Calculated properties

Compound & Symmetry & Theory & Static dielectric constant ε0 \\
\hline
Mg2CeH7 & P41212 & r2SCAN and PBEsol+U & 18 \\